DFT results

Task: estimate the r²SCAN result for Sc₂Eu₃O₇ [Cmc2₁, no. 36].
Answer: average volume of europium atoms by Bader partitioning 16.3 Å³, average volume of scandium atoms by Bader partitioning 8.2 Å³ and average volume of oxygen atoms by Bader partitioning 14.0 Å³

Q: What does r²SCAN give for InPt₆Ni [P4/mmm, no. 123]?
A: The average volume of nickel atoms by Bader partitioning is 9.9 Å³, the average volume of platinum atoms by Bader partitioning is 16.6 Å³ and the average volume of indium atoms by Bader partitioning is 12.6 Å³.

Q: What does r²SCAN give for SnZnSr₄ [P-1, no. 2]?
A: The average volume of strontium atoms by Bader partitioning is 29.6 Å³, the average volume of zinc atoms by Bader partitioning is 50.1 Å³ and the average volume of tin atoms by Bader partitioning is 70.8 Å³.

Task: estimate the r²SCAN result for FeMnCrGe [I-4m2, no. 119].
Answer: average volume of chromium atoms by Bader partitioning 11.7 Å³, average volume of manganese atoms by Bader partitioning 12.1 Å³, average volume of iron atoms by Bader partitioning 12.8 Å³ and average volume of germanium atoms by Bader partitioning 17.4 Å³

Q: What does r²SCAN+rVV10 give for C₁₂H₂₂CoN₄O₆ [P-1, no. 2]?
A: The average volume of nitrogen atoms by Bader partitioning is 12.0 Å³, the average volume of hydrogen atoms by Bader partitioning is 5.2 Å³, the average volume of cobalt atoms by Bader partitioning is 9.4 Å³, the average volume of carbon atoms by Bader partitioning is 8.8 Å³ and the average volume of oxygen atoms by Bader partitioning is 15.8 Å³.

Q: What does r²SCAN+rVV10 give for Cs2CeAsS3Cl2 [Pnma]?
A: The average volume of cesium atoms by Bader partitioning is 37.0 Å³, the average volume of cerium atoms by Bader partitioning is 19.9 Å³, the average volume of arsenic atoms by Bader partitioning is 23.8 Å³, the average volume of sulfur atoms by Bader partitioning is 27.3 Å³ and the average volume of chlorine atoms by Bader partitioning is 35.9 Å³.

Q: What does r²SCAN+rVV10 give for UBaRb₂Te₄ [P2/m, no. 10]?
A: The average volume of rubidium atoms by Bader partitioning is 31.1 Å³, the average volume of barium atoms by Bader partitioning is 29.0 Å³, the average volume of uranium atoms by Bader partitioning is 23.9 Å³ and the average volume of tellurium atoms by Bader partitioning is 54.2 Å³.

Task: estimate the r²SCAN+rVV10 result for GdPuH2I4 [P-6m2].
Answer: average volume of gadolinium atoms by Bader partitioning 16.9 Å³, average volume of plutonium atoms by Bader partitioning 20.2 Å³, average volume of hydrogen atoms by Bader partitioning 8.1 Å³ and average volume of iodine atoms by Bader partitioning 41.4 Å³

Q: What does r²SCAN+U give for CaCoO(AsO4) [P212121]?
A: The average volume of calcium atoms by Bader partitioning is 12.1 Å³, the average volume of cobalt atoms by Bader partitioning is 7.8 Å³, the average volume of arsenic atoms by Bader partitioning is 7.5 Å³ and the average volume of oxygen atoms by Bader partitioning is 14.1 Å³.

Task: estimate the r²SCAN result for Na5Ce3S8 [R-3m].
Answer: average volume of sodium atoms by Bader partitioning 9.5 Å³, average volume of cerium atoms by Bader partitioning 18.9 Å³ and average volume of sulfur atoms by Bader partitioning 34.3 Å³

Task: estimate the r²SCAN result for ZnFeMg₁₄ [Amm2, no. 38].
Answer: average volume of iron atoms by Bader partitioning 50.2 Å³ and average volume of zinc atoms by Bader partitioning 41.6 Å³

Q: What does r²SCAN+rVV10 give for OsLiRbBr₆ [P312, no. 149]?
A: The average volume of rubidium atoms by Bader partitioning is 29.4 Å³, the average volume of lithium atoms by Bader partitioning is 3.7 Å³, the average volume of osmium atoms by Bader partitioning is 15.5 Å³ and the average volume of bromine atoms by Bader partitioning is 37.1 Å³.

Task: estimate the r²SCAN+rVV10 result for Pu₅NaBr₁₂ [C2/m, no. 12].
Answer: average volume of sodium atoms by Bader partitioning 9.8 Å³, average volume of plutonium atoms by Bader partitioning 23.9 Å³ and average volume of bromine atoms by Bader partitioning 39.4 Å³

Q: What does r²SCAN give for SnCoSc₄ [C2/c, no. 15]?
A: The average volume of scandium atoms by Bader partitioning is 15.0 Å³, the average volume of cobalt atoms by Bader partitioning is 27.3 Å³ and the average volume of tin atoms by Bader partitioning is 44.1 Å³.

Task: estimate the r²SCAN+rVV10 result for Na3CeSb2Te6 [C2/m].
Answer: average volume of sodium atoms by Bader partitioning 10.3 Å³, average volume of cerium atoms by Bader partitioning 22.9 Å³, average volume of antimony atoms by Bader partitioning 25.0 Å³ and average volume of tellurium atoms by Bader partitioning 46.7 Å³

Q: What does r²SCAN give for Nb2Mn3Ir [C2]?
A: The average volume of niobium atoms by Bader partitioning is 15.5 Å³, the average volume of manganese atoms by Bader partitioning is 12.6 Å³ and the average volume of iridium atoms by Bader partitioning is 21.2 Å³.

Task: estimate the r²SCAN+rVV10 result for Yb₃CsSe₄ [P6₃/mmc, no. 194].
Answer: average volume of cesium atoms by Bader partitioning 36.3 Å³, average volume of ytterbium atoms by Bader partitioning 16.3 Å³ and average volume of selenium atoms by Bader partitioning 35.2 Å³

Task: estimate the r²SCAN result for YMg4Ga2 [P42/mnm].
Answer: average volume of magnesium atoms by Bader partitioning 9.9 Å³

Q: What does r²SCAN give for IrTlCsF₆ [P312, no. 149]?
A: The average volume of cesium atoms by Bader partitioning is 38.8 Å³, the average volume of thallium atoms by Bader partitioning is 32.1 Å³, the average volume of iridium atoms by Bader partitioning is 12.4 Å³ and the average volume of fluorine atoms by Bader partitioning is 16.9 Å³.

Q: What does r²SCAN give for MgBa₄SbO₈ [Cmmm, no. 65]?
A: The average volume of barium atoms by Bader partitioning is 23.5 Å³, the average volume of magnesium atoms by Bader partitioning is 4.7 Å³, the average volume of antimony atoms by Bader partitioning is 8.8 Å³ and the average volume of oxygen atoms by Bader partitioning is 14.6 Å³.

Task: estimate the r²SCAN result for Sr3Al2 [Cmmm].
Answer: average volume of aluminum atoms by Bader partitioning 43.5 Å³

Q: What does r²SCAN give for NbTiZr [I2₁2₁2₁, no. 24]?
A: The average volume of zirconium atoms by Bader partitioning is 18.7 Å³, the average volume of titanium atoms by Bader partitioning is 15.5 Å³ and the average volume of niobium atoms by Bader partitioning is 25.1 Å³.

Task: estimate the r²SCAN result for AgMgRuF6 [P-31c].
Answer: average volume of silver atoms by Bader partitioning 20.2 Å³, average volume of magnesium atoms by Bader partitioning 4.5 Å³, average volume of ruthenium atoms by Bader partitioning 12.6 Å³ and average volume of fluorine atoms by Bader partitioning 14.7 Å³